With r2SCAN, we obtain for substitutional Hf on the In site near the amorphous Al2O3/bixbyite In2O3(001) interface (3.7 Å inside the bixbyite In2O3 layer, measured from interface 1) (remark: one site in one model; shallow levels aren't counted) a charge state q of lowest formation energy for EF from VBM to CBM of bixbyite In2O3 of 1 e.